Computed values

Formula, Space group, Method, Mass that the first step takes up as Ni [%]
hexagonal HfN, No. 187, r2SCAN meta-GGA, 15.2